DFT results

With HISS, we obtain for the (100) surface of YTi2Al4 (I4/mmm) (10.3 Å film) an electronic DOS in a window of about ±0.2 eV centered on the Fermi energy of 0.683 states/eV per atom.

Calculations on the (100) face of Ag₂S₃ (Fdd2) (12.0 Å thick) with HSE06 yield an electron affinity (EA) of 4.11 eV.

Calculations on a neutral vacancy on the O sublattice (V_O) in K₂FeO₆I (Fm3̄m) (cell size N_atoms = 40) with r²SCAN+rVV10 (remark: not the ground state) yield a net spin magnetisation per cell of 20 μB and a maximum local spin moment of 4.024 μB.

With LDA, we obtain for a Cu dopant on a Pb site (Cu_Pb) (7-fold site) in ordered PbS₀.₅Te₀.₅ (R3m) (1 in every 14 substituted) a calculated maximum gap around the Fermi energy of 1.068 eV and a calculated energy of the lowest unoccupied state relative to the highest occupied state of 0.000 eV.

Calculations on the (112̄0) face of TlO₃Cl (R3m) (11.9 Å thick) with LDA yield an ionization potential of 6.88 eV.

Calculations on SnZnSe₂ (P6₃mc) with r²SCAN-L (remark: doubtful: it includes the strain energy of another functional's geometry) yield a formation energy from the elements of -0.49 eV/atom.

With HSE06, we obtain for the (0001) face of Sc₃Rh₂ (P3̄m1) (16.6 Å thick) a calculated band-gap energy of 0.00 eV.

Calculations on the (101̄1) face of Be₂Zr (P6/mmm) (9.2 Å thick) with PBEsol yield an electronic DOS in a window of about ±0.2 eV centered on the Fermi energy of 0.569 states/eV per atom.

Calculations on ordered PdSe₀.₂₅S₁.₇₅ (P3m1) with PBEsol+DMFT yield a largest local d moment surviving at long times in the paramagnet of 0.046 μB, a max. d-shell μ_inst of 1.005 μB and a mass enhancement factor of 1.041.

Calculations on a Co dopant on a Cu site (Co_Cu) (4-fold site) in Mn₃Cu₃Se₈ (R3̄m) (1 in every 6 substituted) with HSE06 (remark: doubtful) yield a net spin magnetisation per cell of 15.75 μB and a maximum local spin moment of 3.749 μB.

Calculations on a Ta dopant on a Ti site (Ta_Ti) in TiFe₄In (F4̄3m) (1 in every 4 substituted) with BEEF-vdW (remark: doubtful: it includes the strain energy of another functional's geometry) yield a substitution energy E_sub of 0.44 eV.

Calculations on Mg₂GaBiN₄ (Pmc2₁) with PET-OMAD-S+D3(BJ) (machine-learned potential) yield a formation energy from the elements of -0.32 eV/atom.

Calculations on a W dopant on a Ti site (W_Ti) in TiPd₂Au₄ (C2/m) (1 in every 4 substituted) with optB88-vdW yield an electronic DOS in a window of about ±0.4 eV centered on the Fermi energy of 0.468 states/eV per atom.

Calculations on the (100) surface of TbIrSi3 (I4mm) (8.3 Å film) with PBEsol yield a magnetic moment per atom of 1.16 μB per atom.

Calculations on a nanosheet of ZrS₂Br₂ (P1̄) (1 monolayer) with r²SCAN+D3(BJ)-ATM yield a cleavage energy E_cl of 0.18 J m-2.

Calculations on a neutral H interstitial in LuLaO2 (R-3m) (28-atom cell, from the pure elements) with PBEsol yield an energy of formation of 0.07 eV.

With r2SCAN, we obtain for the (100) face of Ag₂AsSe₃ (Imm2) (9.1 Å thick) an ionization potential of 5.51 eV.

With LDA, we obtain for ordered Ta₀.₂₅Nb₀.₇₅NO (C2) (remark: doubtful: it includes the strain energy of another functional's geometry) a mixing enthalpy with respect to I41md TaNO and I41md NbNO of -0.004 meV per atom.

With PBEsol, we obtain for a neutral vacancy on the O sublattice (V_O) (4-fold site) in tetragonal SrNbO₃ (40-atom cell, μ_i = μ_i(pure element)) an energy of formation of 6.09 eV.

With PBEsol, we obtain for copper(II) metasilicate (CuSiO₃) (Pmma) (remark: not the ground state) a maximum local spin moment of 0.686 μB.

With LDA, we obtain for a C dopant on a N site (C_N) in AlBNP (Pmc2₁) (1 in every 8 substituted) (remark: doubtful: it includes the strain energy of another functional's geometry) a substitution energy E_sub of 3.21 eV.

With PBEsol, we obtain for Pd3Au2SnAs2 (Cm) an average distance between Au and its 9 nearest neighbours of 2.854 Å and an average distance between Pd and its 9 nearest neighbours of 2.760 Å.

With HSE06, we obtain for a Cu dopant on an Ag site (Cu_Ag) in AgAl₃As₂Te₂ (P4̄m2) (1 in every 4 substituted) a calculated maximum gap around the Fermi energy of 1.592 eV and a calculated energy of the lowest unoccupied state relative to the highest occupied state of 1.592 eV.

With r2SCAN, we obtain for the (10-10) surface of Nb2RuAl3 (P63/mmc) (4.5 Å film) an electronic DOS in a window of about ±0.2 eV centered on the Fermi energy of 0.498 states/eV per atom.

Calculations on Mg₆In₈Ga (R3̄) with HSE12 yield a calculated band-gap energy of 0.00 eV.

With PBEsol, we obtain for a Cd dopant on an Au site (Cd_Au) in BaAuCu (P6̄m2) (1 in every 8 substituted) (remark: doubtful) a substitution energy E_sub of 0.89 eV.

With r²SCAN+SOC, we obtain for a vanadium dopant on a Ru site in CsCl-type ruthenium monoaluminide (1 in every 16 substituted) (remark: doubtful: it includes the strain energy of another functional's geometry) a substitution energy E_sub of 0.56 eV.

With PBEsol, we obtain for a neutral Co vacancy in VFeCoGa (F-43m) (32-atom cell) an electronic DOS in a window of about ±0.4 eV centered on the Fermi energy of 0.805 states/eV per atom, a spin polarisation near the Fermi level of 30.67 %, a net spin magnetisation per cell of 4.906 μB and a maximum local spin moment of 0.659 μB.

Calculations on the (110) face of TaW₅ (C2/m) (12.0 Å thick) with optPBE-vdW yield a work function Φ of 4.29 eV.

Calculations on a nanosheet of InSbSe₃ with HSEsol yield a calculated maximum gap around the Fermi energy of 1.132 eV and a calculated energy of the lowest unoccupied state relative to the highest occupied state of 1.132 eV.

With r2SCAN, we obtain for Rh₃Zn (R3̄m) a unit-cell parameter a of 5.370 Å and a c of 19.67 Å.

Calculations on the (100) face of Au₃Ag₂In (Pmmn) (9.6 Å thick) with r2SCAN yield an average distance from each atom to its closest neighbor of 2.865 Å, a height difference between the highest and lowest nuclei in the film of 7.805 Å and a minimum distance between any two atoms of 2.850 Å.